{"compound": "RbNa2Li9Si12O30", "space_group": "C2/m", "method": "hybrid DFT (HSE06)", "calculated band gap [eV]": 6.0}
{"compound": "Co2RhPt intermetallic", "space_group": "Cmcm", "method": "DFT (r2SCAN)", "calculated band gap [eV]": 0.0}
{"compound": "LaAlTeO6", "space_group": "P-31c", "method": "hybrid DFT (HSE06)", "calculated band gap [eV]": 5.7}
{"compound": "TlAl3Mo3O11", "space_group": "P63mc", "method": "hybrid DFT (HSE06)", "calculated band gap [eV]": 1.9}
{"compound": "barium calcium telluride BaCaTe2", "space_group": "P-3m1", "method": "hybrid DFT (HSE06)", "calculated band gap [eV]": 2.0}
{"compound": "RhAsSe", "space_group": "P213", "method": "DD-r2SCANH with spin-orbit coupling", "calculated band gap [eV]": 1.3}
{"compound": "barium samarium platinum oxide BaSm2PtO5", "space_group": "P4/mbm", "method": "hybrid DFT (HSE06)", "remark": "4f levels left out", "calculated band gap [eV]": 3.9}
{"compound": "AlOF", "space_group": "Pnma", "method": "r2SCAN+rVV10", "calculated band gap [eV]": 6.1}
{"compound": "SrSO4", "space_group": "Cmcm", "method": "hybrid DFT (HSE06)", "calculated band gap [eV]": 7.7}
{"compound": "magnesium scandium aluminum oxide MgSc4Al6O16", "space_group": "C2", "method": "hybrid DFT (HSE06)", "calculated band gap [eV]": 5.5}
{"compound": "lanthanum oxide LaO", "space_group": "P3m1", "measured": "LaO (NaCl type, Fm-3m): band gap = 0 eV (metallic, no gap)", "method": "DFT (r2SCAN)", "calculated band gap [eV]": 0.0}
{"compound": "tungsten molybdenum telluride W8Mo5Te26", "space_group": "Ama2", "method": "hybrid DFT (HSE06)", "calculated band gap [eV]": 1.5}